Simulation summary

Calculations on P63/mmc C(0001) on R-3c AlF3(0001) with r²SCAN+rVV10 with HSE06 band edges (remark: this method failed a lab check: a barrier's change between two metals on one substrate) yield an electron injection barrier of 0.527 eV and a hole injection barrier of 10.2 eV.

Calculations on an orthorhombic YGe3(010) contact on cubic BP(110), lattice match 2 with r²SCAN+rVV10 with HSE06 band edges (remark: this method failed a lab check: a barrier's change between two metals on one substrate) yield an electron injection barrier of 1.15 eV and a hole injection barrier of 0.803 eV.

With r²SCAN+rVV10 with HSE06 band edges, we obtain for the MoSSe monolayer (S side down)/Ag(111) interface (remark: this method failed a lab check: a barrier's change between two contacts, against spectra) an electron injection barrier of 0.262 eV and a hole injection barrier of 1.68 eV.

With r²SCAN+rVV10 with HSE06 band edges, we obtain for Pnma TiSi(001) on F-43m AlAs(110) (remark: this method failed a lab check: a barrier's change between two metals on one substrate) an electron injection barrier of 0.806 eV and a hole injection barrier of 1.17 eV.

Calculations on a trigonal ZrTe2(0001) contact on orthorhombic AlInN2(110) [wurtzite (10-10)] with r²SCAN+rVV10 with HSE06 band edges (remark: this method failed a lab check: a barrier's change between two metals on one substrate) yield an electron injection barrier of 1.28 eV and a hole injection barrier of 1.24 eV.

With r²SCAN+rVV10 with HSE06 band edges, we obtain for a cubic Th(111) contact on 4H SiC(0001)B, lattice match 2 (remark: this method failed a lab check: a barrier's change between two metals on one substrate) an electron injection barrier of 1.01 eV and a hole injection barrier of 2.13 eV.

With r²SCAN+rVV10 with HSE06 band edges, we obtain for P63/mmc Nb2AlC(0001) on F-43m AlAs(110) (remark: this method failed a lab check: a barrier's change between two metals on one substrate) an electron injection barrier of 0.505 eV and a hole injection barrier of 1.47 eV.

Calculations on P63/mmc MnAs(10-11) on P-6m2 GaSe(0001) with r²SCAN+rVV10 with HSE06 band edges (remark: this method failed a lab check: a barrier's change between two metals on one substrate) yield an electron injection barrier of 1.23 eV and a hole injection barrier of 0.546 eV.

When Cu on ZnSe is measured, the Schottky barrier for electrons is 1.1 eV (300 K, n-type; average where reported values spread). With r²SCAN+rVV10 with HSE06 band edges, we obtain for Fm-3m Cu(100) on F-43m ZnSe(100) (remark: this method failed a lab check: a barrier's change between two metals on one substrate) an electron injection barrier of 1.45 eV and a hole injection barrier of 0.895 eV.

With r²SCAN+rVV10 with HSE06 band edges, we obtain for P63/mmc Ho(10-10) on F-43m CdS(110) (remark: this method failed a lab check: a barrier's change between two metals on one substrate; 4f levels left out) an electron injection barrier of -0.191 eV and a hole injection barrier of 2.30 eV.

Calculations on Au(111) on PbWO4(101) with r²SCAN+rVV10 with HSE06 band edges yield an electron injection barrier of 2.54 eV.

With r²SCAN+rVV10 with HSE06 band edges, we obtain for Pt(111) on BeO(11−20) an electron injection barrier of 5.82 eV.

Experimentally, Pt on CdSe has a Schottky barrier for electrons of 0.37 eV (300 K, n-type, highest reported value). With r²SCAN+rVV10 with HSE06 band edges, we obtain for a cubic Pt(100) contact on cubic CdSe(110), lattice match 2 (remark: this method failed a lab check: a barrier's change between two metals on one substrate) an electron injection barrier of 0.183 eV and a hole injection barrier of 1.21 eV.

Calculations on a tetragonal TiAl(110) contact on hexagonal SrAs(10-10) with r²SCAN+rVV10 with HSE06 band edges (remark: this method failed a lab check: a barrier's change between two metals on one substrate) yield an electron injection barrier of -0.0576 eV and a hole injection barrier of 0.629 eV.

With r²SCAN+rVV10 with HSE06 band edges, we obtain for Fm-3m Au(110) on Ibam Ba2ZnAs2(010) (remark: this method failed a lab check: a barrier's change between two metals on one substrate) an electron injection barrier of 0.736 eV and a hole injection barrier of 0.381 eV.

With r²SCAN+rVV10 with HSE06 band edges, we obtain for a tetragonal MnAl(101) contact on cubic K2Se(111) (remark: this method failed a lab check: a barrier's change between two metals on one substrate) an electron injection barrier of 2.21 eV and a hole injection barrier of 0.754 eV.

Calculations on a tetragonal Nb5Te4(100) contact on monoclinic PbTi3O7(100) with r²SCAN+rVV10 with HSE06 band edges (remark: this method failed a lab check: a barrier's change between two metals on one substrate) yield an electron injection barrier of 0.788 eV and a hole injection barrier of 2.50 eV.

Calculations on a hexagonal CoSn(10-10) contact on tetragonal BaSe3(100) with r²SCAN+rVV10 with HSE06 band edges (remark: this method failed a lab check: a barrier's change between two metals on one substrate) yield an electron injection barrier of 1.04 eV and a hole injection barrier of 0.814 eV.

Calculations on a cubic Ta(110) contact on trigonal Pd3P2S8(0001) with r²SCAN+rVV10 with HSE06 band edges (remark: this method failed a lab check: a barrier's change between two metals on one substrate) yield an electron injection barrier of 1.04 eV and a hole injection barrier of 1.49 eV.

Calculations on ZrB2 on top of CdTe(110) with r²SCAN with HSE06 band edges (remark: this method failed a lab check: a barrier's change between two contacts on one III–V crystal; this method failed a lab check: a barrier's change between two nitrides or other such compounds on Si or Ge) yield an electron injection barrier of -0.205 eV and a hole injection barrier of 1.45 eV.

With r²SCAN+rVV10 with HSE06 band edges, we obtain for a cubic Rh(110) contact on orthorhombic Ta3N5(001), lattice match 2 (remark: this method failed a lab check: a barrier's change between two metals on one substrate) an electron injection barrier of 0.584 eV and a hole injection barrier of 1.65 eV.

With r²SCAN with hybrid band edges, we obtain for the amorphous Si0.9Dy0.1O1.95/4H-SiC heterojunction (remark: a learned potential made the glass; this method failed a lab check: barrier for electrons; 4f levels left out) a conduction band discontinuity ΔEc (positive if higher in the insulator) of 2.46 eV.

With r²SCAN+rVV10 with HSE06 band edges, we obtain for Fm-3m Au(111) on P21/c La2SiO5(10-1), fit 3 (remark: this method failed a lab check: a barrier's change between two metals on one substrate) an electron injection barrier of 3.52 eV and a hole injection barrier of 2.72 eV.

With r²SCAN+rVV10 with HSE06 band edges, we obtain for R-3m Pt2Te3(0001) on Ia-3 Lu2O3(110) (remark: this method failed a lab check: a barrier's change between two metals on one substrate) an electron injection barrier of 3.73 eV and a hole injection barrier of 1.99 eV.